Simulation summary

We ran r2SCAN on strontium pyrotantalate in Cmc2₁ and found that its theoretical density is 7.00 g cm⁻³, its E_hull (compound itself excluded from the hull) is -11 meV per atom and its E_coh is 6.91 eV per atom.
When CoFe₇N₂ in Fm3̄m is calculated with r2SCAN, the site magnetic moment (max.) is 3.12 μB, the J_s is 2.25 T, the abs(P(E_F)) is 76 % and the energy gain of the FM state over the most stable alternative spin configuration is 78 meV per magnetic atom.
We ran r2SCAN+rVV10 on BiCa₃I₃ in I4₁32 and found that its shear modulus G is 15 GPa and its Young's modulus is 36 GPa.
We ran r2SCAN+rVV10 on MgCuGaSn3As6 in P3m1 and found that its theoretical density is 5.87 g cm⁻³, its E_hull (compound itself excluded from the hull) is 137 meV per atom, its E_coh is 3.26 eV per atom and its N(E_F) is 0.22 per eV per atom.
When Ta₆OsHfLa₄Rb₄O₂₈ in Cm is calculated with r2SCANh, the theoretical density is 6.92 g cm⁻³.
We ran r2SCAN on Ac3BeN3 in P4/mmm and found that its volume per atom is 19.0 A^3/atom.
We ran r2SCAN on the Na₇K(100) surface in Fm3̄m and found that its surface energy per unit area is 0.19 J/m².
When silver tellurate in Fd3̄m is calculated with r2SCAN, the shear modulus G is 12 GPa and the Young's modulus is 34 GPa.
When Ca2Cu6P5 in I4/mmm is calculated with r2SCAN, the theoretical density is 5.26 g cm⁻³, the E_hull (compound itself excluded from the hull) is 1 meV per atom, the E_coh is 3.97 eV per atom and the N(E_F) is 0.17 per eV per atom.
When Be₁₀Se₁₁ in C2/m is calculated with HSE06, the calculated minimum direct band gap is 0.65 eV.
We ran r2SCAN on VAcO₄ in P2₁/c and found that its theoretical density is 6.34 g cm⁻³, its E_hull (compound itself excluded from the hull) is -267 meV per atom and its E_coh is 6.58 eV per atom.
We ran r2SCAN+rVV10 on the TaY₂NaRb₄O₈(001) surface in Cmce and found that its ionization potential (semilocal DFT) is 1.31 eV and its EA (semi-local DFT) is -2.20 eV.
When the (100) surface of Mn2GeO6 in Cmmm is calculated with PET-MAD, the MLIP molecular adsorption energy of H₂O (MLIP-relaxed structures) is -1.30 eV.
When Zr2Ni3Si5 in Ibam is calculated with r2SCAN, the magnetization M is 0.00 μB/atom.
When Zn₇Mg₃F₂₀ in P2/m is calculated with HSE06, the calculated energy gap is 6.41 eV.
We ran r2SCAN, with the LDA for the positron on ZnCdCa₃As₂S₂ in R3m and found that its perfect-crystal positron annihilation lifetime is 209 ps.